Calculations on W2B (tungsten boride) (space group I4/mcm) (uniaxially strained by +4.5% along [100]) with HSE06 yield a minimum optical phonon frequency ω_min at the Γ point (imaginary modes negative) of -83.37 cm-1.

Calculations on the Ni-Au-Sn compound NiAuSn (space group I4/mmm) (uniaxially strained by -1.5% along [100]) with PBEsol yield a minimum optical phonon frequency ω_min at the Γ point (imaginary modes negative) of 60.57 cm-1.

With r2SCAN, we obtain for ordered Sr0.8Ca0.2Te (space group I4/mmm) a minimum optical phonon frequency ω_min at the Γ point (imaginary modes negative) of 32.76 cm-1, a mean phonon thermal conductivity κph at a temperature of 300 K of 6.588 W/m·K, a basal-plane (⊥ c) lattice thermal conductivity at T = 300 K of 7.370 W/m·K and an isotropic average of the lattice thermal conductivity tensor at 300 K in the absence of isotopic disorder of 6.762 W/m·K.

Calculations on AuBiW2O8 (gold bismuth tungsten oxide) (space group P-1) with HSE06 yield a minimum optical phonon frequency ω_min at the Γ point (imaginary modes negative) of -66.07 cm-1.

Calculations on YCd2SbO6 (space group R3) (shear strain of +0.75% between the [0001] and [11-20] directions) with MACE-MPA-0 (machine-learned potential) yield a minimum optical phonon frequency ω_min at the Γ point (imaginary modes negative) of 80.27 cm-1.

Calculations on ordered Mg0.75Cd0.25O (space group Imm2) with MACE-MPA-0 (machine-learned potential) yield a minimum optical phonon frequency ω_min at the Γ point (imaginary modes negative) of 114.1 cm-1.

With PBEsol, we obtain for Sr2Hf3O8 (strontium hafnium oxide) (space group C2/m) (at 1.5 gigapascals) a minimum optical phonon frequency ω_min at the Γ point (imaginary modes negative) of 86.76 cm-1, an average electronic part of the relative permittivity of 3.844 and a static refractive index n(0) averaged over directions of 1.961.

Calculations on ZrTi2Se6 (zirconium titanium selenide) (space group P-3m1) (uniaxially strained by -2.4% along [1-100]) with rVV10 yield a minimum optical phonon frequency ω_min at the Γ point (imaginary modes negative) of 23.59 cm-1.

Calculations on Ce2AuZnSi2 (cerium gold zinc silicide) (space group P-6m2) with SevenNet-0 (machine-learned potential) yield a minimum optical phonon frequency ω_min at the Γ point (imaginary modes negative) of 65.20 cm-1.

With HSE06, we obtain for Mg3SnSe4 (magnesium tin selenide) (space group P4/mmm) a minimum optical phonon frequency ω_min at the Γ point (imaginary modes negative) of 51.16 cm-1.

With r2SCAN, we obtain for Ti4PtCu (space group P4/mmm) a minimum optical phonon frequency ω_min at the Γ point (imaginary modes negative) of 95.06 cm-1.

Calculations on KClF2 (space group P63/mmc) with LDA yield a minimum optical phonon frequency ω_min at the Γ point (imaginary modes negative) of -31.50 cm-1.

Calculations on the In-Al-Sn compound InAl2Sn (space group Fm-3m) with PET-OMAD-S (machine-learned potential) yield a minimum optical phonon frequency ω_min at the Γ point (imaginary modes negative) of 91.39 cm-1.

With r2SCAN, we obtain for the Hg-Zn-Al compound Hg3Zn2Al (space group Cmmm) a minimum optical phonon frequency ω_min at the Γ point (imaginary modes negative) of 21.77 cm-1.

With PBEsol, we obtain for ordered YHf0.75Zr0.25As (space group C2/m) a minimum optical phonon frequency ω_min at the Γ point (imaginary modes negative) of 20.14 cm-1.

Calculations on the Os-Ga-Tl compound OsGaTl (space group I4mm) with PET-OMat-S (machine-learned potential) yield a minimum optical phonon frequency ω_min at the Γ point (imaginary modes negative) of 54.78 cm-1.